{"formula": "ordered Sn0.4Ge0.6Se0.4Te0.6 (11-20) surface", "sg": "R3m, No. 160", "case": "6.3 Å thick film", "xc": "DFT-PBEsol", "surface energy σ [J/m2]": 0.41}
{"formula": "Pd4Al (0 0 1) surface", "sg": "P2_13, No. 198", "case": "9.9 Å thick film", "xc": "DFT-PBEsol", "surface energy σ [J/m2]": 1.87}
{"formula": "ZrRuRhGa (1 1 0) surface", "sg": "F-43m, No. 216", "case": "6.6 Å thick film", "xc": "DFT-PBEsol", "surface energy σ [J/m2]": 2.18}
{"formula": "Co2Sn3 (0001) surface", "sg": "P6_3/mmc, No. 194", "case": "6.3 Å thick film", "xc": "optB88-vdW", "remark": "doubtful: it includes the strain energy of another functional's geometry", "surface energy σ [J/m2]": 0.80}